AgCdGaTe3(010) (C2221) by r2SCAN+rVV10 -> surface energy 0.44 J/m²
ScMg2Sn (I4/mmm) by r2SCAN+rVV10 -> width of the hyperbolic range of photon energy 0.00 eV, chroma C* 3, lightness L* 76.3, redness a* 3, yellowness b* -1, least plasma energy over polarisations 4.87 eV
Ba4InBi4 (P42/nmc) by r2SCAN, with independent particles -> film's extinction coefficient k at 365 nm 1.71, film's refractive index n at 365 nm 2.76
LiBS2 (lithium metathioborate) (I-42d) by r2SCAN -> volume 14.8 Å³ per atom
ThRh5As2 (Immm) by r2SCAN, at 300 K with vibrations -> volume at 300 K with vibrations by r2SCAN 16.71 Å³ per atom
Be2GeSiP4 (I-4) by HSE06 -> calculated least direct gap 1.91 eV, calculated band gap with spin-orbit coupling 1.53 eV, density 2.97 g/cm³, energy above competing phases 1 meV/atom
Gd3AlO(210) (P4/mbm) by r2SCAN -> surface energy 1.05 J/m²
MoNiB2 (Pnma), (113) surface, no spin by r2SCAN -> surface energy 2.70 J/m²
CaCu4P3 (P4/mmm) by r2SCAN -> spin polarisation of the current, negative for the minority spin 0.00 %, lowest plasma frequency of any direction 4.13 eV, highest plasma frequency of any direction 4.43 eV, resistivity times mean free path 17.8 10⁻¹⁶ Ω m², resistivity times mean free path, along the best axis 15.9 10⁻¹⁶ Ω m², resistivity times mean free path, along the worst axis 18.9 10⁻¹⁶ Ω m²
Rh3Si5 (P21/c) by HSE06 -> calculated least direct gap 1.04 eV, calculated band gap with spin-orbit coupling 0.92 eV
La8NiIr5 (I-4) by r2SCAN -> volume 25.8 Å³ per atom
Gd2BiI2 (P-3m1) by r2SCAN+rVV10 -> free path beyond which half of the heat is carried at 300 K by the Boltzmann equation in r2SCAN 41.4 nm, share of the heat-carrying phonons' scattering that is by four-phonon collisions at 300 K by the Boltzmann equation in r2SCAN 10.7 %
BaZnF4 (Cmc21) by HSE06 -> calculated least direct gap 7.11 eV
LiBaCu4V3O13 (P21/m) by r2SCAN+U -> calculated band gap 1.78 eV
Ti8N5 (R-3m), double counting: following, bands: r2scan, kelvin: 600, wavelength: 5000 by r2SCAN+DMFT at 600 K with no U on the anions, paramagnetic, from the conductivity under 0.5 eV -> plasma energy of the conductivity under 0.5 eV by DMFT 3.88 eV
Bi2CuO4 (copper bismuth oxide) (P4/ncc), (001)-oriented surface by r2SCAN -> surface energy 0.47 J/m²